Within r²SCAN+rVV10, the reaction O-H* + InMe3 → O-InMe2* + CH4 (InMe3 = trimethylindium) at a full inhibitor layer of butanethiol (bound by BuSH + OH* → C4H9S* + H2O; 3.3 per nm²) on a-HfO2 slab with 6.7 surface OH per nm² (1.19 nm² supercell) (remark: not checked against measurements; one patch of a glass that a learned potential made) is found to have an ETS − E(separated reactants) of -0.30 eV, a surface reaction barrier starting from the adsorbed state of 0.66 eV, a transition-state energy difference between the inhibited and uninhibited surfaces (inhibited − uninhibited, each at its best site) of 0.53 eV, a ΔE, separated reactants → adsorbed products of -2.22 eV and a reaction energy including product desorption, relative to the separated reactants of -2.08 eV.
Within optB88-vdW//r²SCAN+rVV10, the reaction [C5H14NSi]* + Hf(MeCp)2Me2 → Me* + [C5H14NSi]Hf(MeCp)2Me* (Hf(MeCp)2Me2 = dimethylbis(methylcyclopentadienyl)hafnium) at a full inhibitor layer of (dimethylamino)trimethylsilane (bound by SiMe3(NMe2) → SiC5H14N* + ½ H2; 1.9 per nm²) on Ru (0001), bare (1.57 nm² supercell) (remark: not checked against measurements; from a constrained structure, not a true saddle; the top may be a constrained point on the way into the layer) is found to have an ETS − E(separated reactants) of 0.22 eV.
The reaction [C6H5N]H* + HfCp(NMe2)3 → [C6H5N]Hf(C5H5)(NMe2)2* + HNMe2 (HfCp(NMe2)3 = (cyclopentadienyl)tris(dimethylamido)hafnium) at a full inhibitor layer of aniline (bound by aniline → C6H6N* + ½ H2; 2.7 per nm²) on W (110), bare (1.48 nm² supercell) was studied in r²SCAN+rVV10 (remark: not checked against measurements), where its ETS − E(separated reactants) equals 0.77 eV, its surface reaction barrier starting from the adsorbed state equals 1.73 eV, its ΔE, separated reactants → adsorbed products equals 0.43 eV and its reaction energy including product desorption, relative to the separated reactants equals -0.18 eV.
Within HSE06-D3(BJ)//r²SCAN+rVV10, the reaction [C2H3O2]* + Ru(acac)2(CO)2 → [C2H3O2]Ru(acac)2(CO)* + CO (Ru(acac)2(CO)2 = bis(acetylacetonato)dicarbonylruthenium) at a full inhibitor layer of acetic acid (bound by AcOH + OH* → C2H3O2* + H2O; 0.7 per nm²) on methylated amorphous SiO2 as a model for SiOCH, with 2.8 Si–CH3 nm⁻² and 1.4 OH nm⁻² (1.45 nm² supercell) (remark: not checked against measurements; one patch of a glass that a learned potential made; the slab may have a lower form) is found to have an ETS − E(separated reactants) of 1.74 eV, a ΔE, separated reactants → adsorbed products of 0.58 eV and a reaction energy including product desorption, relative to the separated reactants of 0.79 eV.
The reaction WOCl4 → WOCl3* + Cl* at a full inhibitor layer of butanethiol (bound by BuSH → C4H9S* + ½ H2; 5.6 per nm²), less one molecule per cell, on bare TiN(100) (1.78 nm² cell) was studied in rev-vdW-DF2//r²SCAN+rVV10 (remark: not checked against measurements; other bonds change too; the inhibitors move aside, over an unknown barrier; the reference layer relaxed to a lower form; the top may be a constrained point on the way into the layer), where its ETS − E(separated reactants) equals 0.36 eV and its transition-state energy difference between the inhibited and uninhibited surfaces (inhibited − uninhibited, each at its best site) equals 4.09 eV.
The reaction [C4H9S]* + HfCl4 → Cl* + [C4H9S]HfCl3 at a full inhibitor layer of butanethiol (bound by BuSH → C4H9S* + ½ H2; 5.6 per nm²) on Cu (110), bare (1.08 nm² supercell) was studied in optB88-vdW//r²SCAN+rVV10 (remark: not checked against measurements; from a constrained structure, not a true saddle; the top may be a constrained point on the way into the layer), where its ETS − E(separated reactants) equals 1.44 eV.